DFT results

Compound & Space group & Theory & Remark & Formation energy [eV per atom] & lab value \\
\hline
CrNbW$_{6}$Ta$_{2}$ & Amm2, No. 38 & HSE06 & doubtful: it includes the strain energy of another functional's geometry & 0.1 & - \\
InLi$_{6}$Ba$_{2}$ & P$\bar{3}$m1, No. 164 & r2SCAN+D4+SOC & - & -0.1 & - \\
In$_{4}$SSe$_{5}$ & C2/m, No. 12 & PET-OMAD-S (machine-learned potential) & - & -0.4 & - \\
LaFBr$_{2}$ & R3m, No. 160 & r2SCAN+D3(BJ) & - & -3.2 & - \\
PbHgEu & P6$_{3}$mc, No. 186 & HSE06 & - & -0.6 & - \\
Na2CoS2 & Ibam & r2SCAN & - & -1.0 & - \\
Bi$_{3}$In$_{3}$Pd & I4mm, No. 107 & LDA & doubtful: it includes the strain energy of another functional's geometry & -0.1 & - \\
Ta$_{2}$PbBaSe$_{6}$ & P4/mmm, No. 123 & r2SCAN+rVV10 & - & -0.9 & - \\
IrSbTe & P2$_{1}$/c, No. 14 & SCAN & doubtful: it includes the strain energy of another functional's geometry & -0.5 & - \\
PtPdRb$_{2}$O$_{4}$ & Amm2, No. 38 & SevenNet-0 (machine-learned potential) & - & -1.0 & - \\
CuAuBrI & P3m1, No. 156 & PET-OMat-S (machine-learned potential) & - & -0.2 & - \\
In$_{3}$Se & Imm2, No. 44 & PBEsol+SOC & doubtful: it includes the strain energy of another functional's geometry & -0.2 & - \\
CuSnSb & F-43m & r2SCAN & - & 0.1 & - \\
Zr8In4Al3Ga & I4/mmm & PET-OMat-S (machine-learned potential) & - & -0.4 & - \\
ZrScP$_{2}$ & R$\bar{3}$m, No. 166 & N12 & - & -1.5 & - \\
GaBiTe$_{3}$ & R3m, No. 160 & HSE06 & doubtful: it includes the strain energy of another functional's geometry & 0.1 & - \\
BiBaK & P$\bar{6}$2m, No. 189 & MS2 & - & -0.7 & - \\
Co$_{4}$CdMg$_{2}$O$_{7}$ & R3m, No. 160 & SOGGA & doubtful: it includes the strain energy of another functional's geometry & -1.2 & - \\
Mo$_{3}$Si$_{4}$C$_{7}$ & R3m, No. 160 & MS-PBEl & doubtful: it includes the strain energy of another functional's geometry & 0.2 & - \\
Ga$_{4}$Au$_{3}$PdY$_{2}$ & P$\bar{4}$m2, No. 115 & AM05 & doubtful: it includes the strain energy of another functional's geometry & -0.7 & - \\
TaNbNi3 & P4mm & OFR2 & doubtful: it includes the strain energy of another functional's geometry & -0.3 & - \\
LiMgPtSb & F-43m & PBEsol & - & -0.6 & - \\
Ta$_{4}$Sn$_{4}$TeSe$_{3}$ & I4mm, No. 107 & r2SCAN+rVV10+SOC & - & -0.1 & - \\
NbFe2 & Fd-3m & WC & doubtful: it includes the strain energy of another functional's geometry & -0.1 & NbFe2 (P63/mmc): formation enthalpy -14.7 kcal/mol (298 K) \\
Y4As3P & Pm-3m & r2SCAN & - & -1.8 & - \\
ZnNiRhMn & Pmmm, No. 47 & PBEsol & - & -0.2 & - \\
NiPd$_{4}$Fe$_{4}$ & I4/mmm, No. 139 & MACE-MPA-0 (machine-learned potential) & - & 0.0 & - \\
C$_{8}$H$_{5}$FN$_{2}$O$_{6}$ & P$\bar{1}$, No. 2 & r2SCAN+D3(BJ) & - & -0.3 & - \\
Mn2Ru3Pt2Ni3 & P4/mmm & r2SCAN & doubtful & -0.1 & - \\
LuYCl$_{2}$Br$_{4}$ & C2, No. 5 & LDA & doubtful: it includes the strain energy of another functional's geometry & -2.3 & - \\
Al$_{6}$CuRh$_{5}$ & Cmmm, No. 65 & HSE06 & - & -1.1 & - \\
In$_{3}$Ga$_{2}$NiLu$_{3}$ & P$\bar{6}$2m, No. 189 & HSE06 & doubtful: it includes the strain energy of another functional's geometry & -0.6 & - \\